First-principles data

| Formula | Case | Theory | Remark | Result |
|---|---|---|---|---|
| H_Mo in MoSi₂(110) (tetragonal, Mo/Si termination, site depth 2.3 Å) | H relaxed to one side of the vacancy, including the energy of vacancy formation | BEEF-vdW on rescaled rev-vdW-DF2 geometries | the same calculation in rev-vdW-DF2 missed its lab check on pure metals | substitution energy (H taken from gaseous ½ H2, Mo returned to solid Mo) 4.22 eV; segregation energy (from the like site 4.6 Å deep, negative if this site is favored) -0.32 eV |
| single Ta_Co defect in the first atomic layer of CoSi₂(110) (Co/Si termination) | - | rev-vdW-DF2 | this method missed its lab check on pure metals | substitution energy (Ta taken from solid Ta, Co returned to ferromagnetic solid Co) 1.44 eV |
| one scandium atom incorporated on the silicon sublattice in the outermost plane of the silicon-terminated (101̄2) face of NbSi₂ | - | BEEF-vdW on rescaled rev-vdW-DF2 geometries | the same calculation in rev-vdW-DF2 missed its lab check on pure metals | substitution energy (Sc taken from solid Sc, Si returned to solid Si) 0.47 eV; segregation energy (from the like site 4.1 Å deep, negative if this site is favored) -0.82 eV |
| Al-terminated NiAl(100) surface with one Al atom at 5.7 Å depth replaced by Nb | - | BEEF-vdW on rescaled rev-vdW-DF2 geometries | the same calculation in rev-vdW-DF2 missed its lab check on pure metals; the clean slab may be magnetic | substitution energy (Nb taken from solid Nb, Al returned to solid Al) 1.69 eV |
| substitutional Nb impurity at a lattice site 2.3 Å beneath the (111) surface of Pt | - | RPBE on rescaled rev-vdW-DF2 geometries | the same calculation in rev-vdW-DF2 missed its lab check on pure metals | substitution energy (Nb taken from solid Nb, Pt returned to solid Pt) -3.62 eV; segregation energy (from the like site 4.6 Å deep, negative if this site is favored) -0.29 eV |
| single Pd-for-Mo substitution 0.6 Å under the terminating Si plane of Mo₃Si(110) | - | RPBE on rescaled rev-vdW-DF2 geometries | the same calculation in rev-vdW-DF2 missed its lab check on pure metals | substitution energy (Pd taken from solid Pd, Mo returned to solid Mo) -0.14 eV; segregation energy (from the like site 4.1 Å deep, negative if this site is favored) -1.41 eV |
| S in place of one Sc atom 4.8 Å below the Sc-terminated ScSi(010) surface | axes c < a < b, S relaxes off the site | rev-vdW-DF2 | this method missed its lab check on pure metals | substitution energy (S taken from gaseous H2S minus H2, Sc returned to solid Sc) 2.20 eV |
| Rh in place of one Ru atom 2.1 Å below the Al/Ru-terminated RuAl(110) surface | - | RPBE on rescaled rev-vdW-DF2 geometries | the same calculation in rev-vdW-DF2 missed its lab check on pure metals | substitution energy (Rh taken from solid Rh, Ru returned to solid Ru) -0.95 eV; segregation energy (from the like site 4.2 Å deep, negative if this site is favored) 0.02 eV |